Computed values

Compound; Case; Method; Remark; Result
initially bare α-quartz SiO2(0001), closed by siloxane bridges, after replacing 7.0 O per nm² by S; reaction O(surface) + 1/2 S2(g) → S(surface) + 1/2 O2(g), lateral cell area of 1.44 nm²; HSE06//r²SCAN+rVV10; not checked against measurements; mean reaction energy between zero coverage and this coverage 2.92 eV
initially bare Ru(0001), after adsorbing 7.9 I per nm²; reaction I(g) → I(surface), 0.76 nm² cell; r²SCAN+rVV10; this method missed its lab check; mean reaction energy between zero coverage and this coverage -2.90 eV
initially clean W(110) after adsorption of 14.2 N atoms per nm²; reaction NH3(g) → N(surface) + 3/2 H2(g), lateral cell area of 0.85 nm²; r²SCAN+rVV10; "this method missed its lab check; a rebuilt layer, which a real surface needn't reach"; mean reaction energy between zero coverage and this coverage -0.51 eV
initially clean Rh(100) after adsorption of 0.9 Cl atoms per nm²; reaction HCl(g) → Cl(surface) + 1/2 H2(g), lateral cell area of 1.15 nm²; RPBE//r²SCAN+rVV10; r2SCAN+rVV10 missed its lab check; mean reaction energy between zero coverage and this coverage -0.94 eV
bare 2×2-reconstructed Si(111) containing adatoms and rest atoms, following iodine adsorption to 1.3 × 10¹⁴ cm⁻²; reaction I(g) → I(surface), lateral cell area of 1.53 nm²; RPBE//r²SCAN+rVV10; "r2SCAN+rVV10 missed its lab check on metals; a rebuilt layer, which a real surface needn't reach"; mean reaction energy between zero coverage and this coverage -2.58 eV
fluorinated anatase TiO2(101), with 5.2 terminal F and 5.2 bridging F per nm², after adsorbing 1.7 HF per nm²; reaction HF(g) → HF(surface, split or whole), lateral cell area of 1.16 nm²; r²SCAN+rVV10; "not checked against measurements; a rebuilt layer, which a real surface needn't reach"; "mean reaction energy between zero coverage and this coverage -0.59 eV; avg. reaction energy, initial coverage 0.9 nm⁻², final coverage as stated -0.94 eV"
Ge(110), with one H on each top Ge atom, after replacing 4.4 H per nm² by Cl; reaction H(surface) + HCl(g) → Cl(surface) + H2(g), 1.36 nm² cell; r²SCAN+rVV10; this method missed its lab check on metals; "mean reaction energy between zero coverage and this coverage -0.69 eV; avg. reaction energy, initial coverage 2.2 nm⁻², final coverage as stated -0.66 eV"
restructured form of adsorbate-free C54-TiSi2(001) after adsorbing 15.3 F per nm²; reaction F(g) → F(surface), lateral cell area of 1.57 nm²; rev-vdW-DF2//r²SCAN+rVV10; "not checked against measurements; a rebuilt layer, which a real surface needn't reach"; mean reaction energy between zero coverage and this coverage -5.32 eV
rearranged form of fluorinated α-Al2O3(1-102), with terminal F and bridging F, after adsorbing 6.6 HF per nm²; reaction HF(g) → HF(surface, split or whole), lateral cell area of 1.22 nm²; HSE06//r²SCAN+rVV10; "not checked against measurements; a rebuilt layer, which a real surface needn't reach"; "mean reaction energy between zero coverage and this coverage -1.05 eV; avg. reaction energy, initial coverage 4.9 nm⁻², final coverage as stated -0.68 eV"
Br-for-H exchanged 4H-SiC(0001) (12.2 per nm²) starting from one H on every top Si; reaction H(surface) + HBr(g) → Br(surface) + H2(g), lateral cell area of 0.98 nm²; HSE06//r²SCAN+rVV10; "r2SCAN+rVV10 missed its lab check on metals; a rebuilt layer, which a real surface needn't reach; on the hexagonally stacked one of this polytype's two terraces"; "mean reaction energy between zero coverage and this coverage 0.41 eV; avg. reaction energy, initial coverage 9.2 nm⁻², final coverage as stated 1.75 eV"
initially clean Nb(110) after adsorption of 19.6 O atoms per nm²; reaction H2O(g) → O(surface) + H2(g), lateral cell area of 0.92 nm²; r²SCAN+rVV10; "this method missed its lab check; a rebuilt layer, which a real surface needn't reach"; mean reaction energy between zero coverage and this coverage -2.35 eV
initially clean Ir(100) after adsorption of 10.2 Cl atoms per nm²; reaction Cl(g) → Cl(surface), lateral cell area of 1.18 nm²; rev-vdW-DF2//r²SCAN+rVV10; r2SCAN+rVV10 missed its lab check; mean reaction energy between zero coverage and this coverage -3.11 eV